Calculated properties

Formula  System  Functional  Remark  Harmonic free energy of adsorption at 10 Pa and 200 °C [eV]  Harmonic free energy of adsorption at 10 Pa and 300 °C [eV]  Harmonic free energy of adsorption at 10 Pa and 400 °C [eV]
AlF₂I at Al-terminated ZrAl₃(110) (D0₂₃ phase)  -  r2SCAN+rVV10//rev-vdW-DF2  the same calculation in rev-vdW-DF2 missed its lab check on binding energies  -1.28  -1.00  -0.73
Al(N(CH3)2)2(hfac) adsorbed on Al/Cu-terminated η2-CuAl(001) (axes b < c < a)  hfac: hexafluoroacetylacetonate  optB88-vdW//rev-vdW-DF2  the same calculation in rev-vdW-DF2 missed its lab check on binding energies  -2.39  -2.03  -1.68
Al(CH3CH(CH2)CH3)2Cl adsorbed on Al-terminated NiAl(100)  -  r2SCAN+rVV10//rev-vdW-DF2  the same calculation in rev-vdW-DF2 missed its lab check on binding energies  -1.02  -0.73  -0.44
cyclo[CH₂CH₂CH₂CHCH]* on Al/Ru-terminated RuAl(110)  -  optB88-vdW//rev-vdW-DF2  the same calculation in rev-vdW-DF2 missed its lab check on binding energies  -0.03  0.24  0.51
AlH₃(N(CH₃)₃) adsorbed at the Al-terminated (10-11) face of Ni₂Al₃  -  optB88-vdW//rev-vdW-DF2  the same calculation in rev-vdW-DF2 missed its lab check on binding energies  -0.62  -0.34  -0.06
atomic F adsorbed on Al/Cu-terminated θ-CuAl2(101)  -  r2SCAN+rVV10//rev-vdW-DF2  the same calculation in rev-vdW-DF2 missed its lab check on binding energies  -4.40  -4.20  -4.00
CH3NC(CH3)NCH2 adsorbed on Ni/Si-terminated NiSi(010) (axes b < a < c)  -  RPBE//rev-vdW-DF2  the same calculation in rev-vdW-DF2 missed its lab check on binding energies  -0.81  -0.49  -0.17
C(CH₂)CHCHCHCH ring adsorbed on Rh(100)  -  rev-vdW-DF2  this method missed its lab check on binding energies  -2.67  -2.38  -2.09
MoOI adspecies on the Si termination of Mo₅Si₃(110)  -  RPBE//rev-vdW-DF2  the same calculation in rev-vdW-DF2 missed its lab check on binding energies  -2.39  -2.09  -1.78
SiF₄ on Ir(100)  -  rev-vdW-DF2  this method missed its lab check on binding energies  0.87  1.07  1.28